| Crystal | Symmetry | Case | Functional | Mean density of states in a window of roughly ±0.4 eV centred on E$_{F}$ [states/eV per atom] | Strain energy [meV per atom] | Half-trace of the in-plane stress tensor (compression negative) [GPa] |
|---|---|---|---|---|---|---|
| CuAlPt$_{2}$W$_{2}$ | P2$_{1}$/m, no. 11 | (001) plane strained biaxially by -2% | r2SCAN | 0.458 | 13.82 | -8.111 |
| CaPdGa | P21/c | +1% biaxial strain in the (100) plane | r2SCAN | 0.384 | 1.009 | 0.751 |